Calculated properties

According to PBEsol, O in fcc Rh (at the Σ5 (001) twist GB) (solute coverage 1.38 atoms/nm²) (remark: the same calculation in r2SCAN missed its lab check) has a segregation energy at the most favorable segregation site, referenced to the lowest-energy bulk Rh site (negative means segregation is favorable) of -1.49 eV.